With BEEF-vdW, we obtain for tetragonal BaFeP (space group P4/nmm, No. 129) (remark: doubtful: it includes the strain energy of another functional's geometry) an E_f of -0.70 eV per atom.